Simulation summary

1. amorphous In-Zn oxide (In:Zn = 1:1), Zn atom (bonded to 3 O and 1 H; to 4 O without the defect; 1.65 Å from the defect) at interstitial H (charge -1; as H on metal; nearest metals Zn at 1.6 Å, Zn at 1.7 Å, In at 3.3 Å, Zn at 3.5 Å and In at 3.6 Å): LAK on r²SCAN geometries (remark: such values missed their lab check; a learned potential made the glass; usually not the lowest form at this charge) ⁶⁷Zn quadrupolar coupling constant C_Q -18.3 MHz
2. non-crystalline In-Zn oxide of metal composition In:Zn = 1:5, Zn atom (bonded to 4 O; 2.78 Å from the defect) at interstitial H (charge -1; as H on metal; nearest metals Zn at 1.7 Å, In at 1.9 Å, Zn at 2.7 Å, Zn at 2.8 Å and Zn at 3.0 Å): LAK on r²SCAN geometries (remark: such values missed their lab check; a learned potential made the glass; usually not the lowest form at this charge; includes a lasting rearrangement of the glass) ⁶⁷Zn quadrupolar coupling constant C_Q -19.4 MHz
3. amorphous In-Zn oxide (In:Zn = 5:1), Zn atom (neighbours O at 1.85, 1.91 and 1.94 Å; nearest metal Zn at 3.28 Å; 2.68 Å from the defect) at an O vacancy (charge +2; the missing O was bonded to 3 In and 1 Zn; nearest metals In at 2.2 Å, In at 2.3 Å, Zn at 2.7 Å, In at 2.7 Å and In at 3.4 Å): HSE06 on r²SCAN geometries (remark: such values missed their lab check; a learned potential made the glass) ⁶⁷Zn quadrupolar coupling constant C_Q 55.4 MHz, EFG tensor asymmetry 0.19
4. non-crystalline Ga-Zn oxide of metal composition Ga:Zn = 1:1, Zn atom (bonded to 4 O at 1.87 to 2.28 Å), defect-free, quenched sample 4: LAK on r²SCAN geometries (remark: such values missed their lab check; a learned potential made the glass) ⁶⁷Zn quadrupolar coupling constant C_Q 37.7 MHz
5. non-crystalline In-Zn oxide of metal composition In:Zn = 1:2, Zn atom (bonded to 4 O at 1.94 to 2.02 Å), defect-free, quenched sample 5: LAK on r²SCAN geometries (remark: such values missed their lab check; a learned potential made the glass) ⁶⁷Zn quadrupolar coupling constant C_Q -13.7 MHz
6. amorphous In-Ga-Zn-O (In:Ga:Zn = 2:1:2), Zn atom (bonded to 5 O at 1.97 to 2.23 Å), defect-free, quenched sample 6: LAK on r²SCAN geometries (remark: such values missed their lab check; a learned potential made the glass) ⁶⁷Zn quadrupolar coupling constant C_Q -19.3 MHz
7. non-crystalline Ga-Zn oxide of metal composition Ga:Zn = 1:2, Zn atom (neighbours O at 1.93, 1.93 and 1.99 Å; H at 1.70 Å; nearest metal Ga at 2.95 Å; 1.7 Å from the defect) at interstitial H (charge -1; as H on metal; nearest metals Zn at 1.7 Å, Ga at 1.7 Å, Ga at 2.7 Å, Zn at 2.8 Å and Zn at 3.1 Å): LAK on r²SCAN geometries (remark: such values missed their lab check; a learned potential made the glass; usually not the lowest form at this charge) ⁶⁷Zn quadrupolar coupling constant C_Q 15.2 MHz, EFG tensor asymmetry 0.64
8. amorphous In-Ga-Zn-O (In:Ga:Zn = 1:2:1), Zn atom (bonded to 4 O at 1.90 to 2.17 Å), defect-free, quenched sample 7: LAK on r²SCAN geometries (remark: such values missed their lab check; a learned potential made the glass) ⁶⁷Zn quadrupolar coupling constant C_Q 28.5 MHz